{"formula": "Ag2SrSb2", "sg": "P4/nmm, No. 129", "xc": "r²SCAN+rVV10", "strontium electric field gradient (V_zz) [×10²¹ V/m²]": 2.24, "Sr-site field-gradient asymmetry parameter": 0.00, "size of the Sr NMR quadrupolar coupling C_Q [MHz]": 16.5, "highest NQR transition frequency for Sr [MHz]": 2.75}
{"formula": "Fe2BaOS2", "sg": "Pmmn, No. 59", "xc": "DFT (r2SCAN)", "barium electric field gradient (V_zz) [×10²¹ V/m²]": 4.86, "Ba-site field-gradient asymmetry parameter": 0.59, "size of the Ba NMR quadrupolar coupling C_Q [MHz]": 27.7, "highest NQR transition frequency for Ba [MHz]": 14.6, "iron electric field gradient (V_zz) [×10²¹ V/m²]": 6.40, "Fe-site field-gradient asymmetry parameter": 0.53}
{"formula": "CaZn2(PO4)2", "sg": "P-1", "xc": "DFT (r2SCAN)", "calcium electric field gradient (V_zz) [×10²¹ V/m²]": -1.92, "Ca-site field-gradient asymmetry parameter": 0.99, "size of the Ca NMR quadrupolar coupling C_Q [MHz]": 1.89, "highest NQR transition frequency for Ca [MHz]": 0.362}
{"formula": "InZnTlSe3", "sg": "P21/m, No. 11", "xc": "r²SCAN+rVV10", "indium electric field gradient (V_zz) [×10²¹ V/m²]": 5.93, "In-site field-gradient asymmetry parameter": 0.23, "size of the In NMR quadrupolar coupling C_Q [MHz]": 111, "highest NQR transition frequency for In [MHz]": 18.4}